r2SCAN+rVV10 predicts that Mn2Te2Se in R-3m has a PDOS(E$_{F}$) of manganese 3d orbitals per eV per atom of Mn of 0.12, a PDOS(E$_{F}$) of tellurium 5s orbitals per eV per atom of Te of 0.005, a PDOS(E$_{F}$) of tellurium 5p orbitals per eV per atom of Te of 0.45 and a PDOS(E$_{F}$) of selenium 4p orbitals per eV per atom of Se of 0.15. r2SCAN+U predicts that Sr2La2Cu3FeO10 in Pbam has a PDOS(E$_{F}$) of strontium 4d orbitals per eV per atom of Sr of 0.006, a PDOS(E$_{F}$) of lanthanum 5d orbitals per eV per atom of La of 0.007, a PDOS(E$_{F}$) of lanthanum 4f orbitals per eV per atom of La of 0.004, a PDOS(E$_{F}$) of copper 3d orbitals per eV per atom of Cu of 0.24, a PDOS(E$_{F}$) of iron 3d orbitals per eV per atom of Fe of 0.14 and a PDOS(E$_{F}$) of oxygen 2p orbitals per eV per atom of O of 0.16.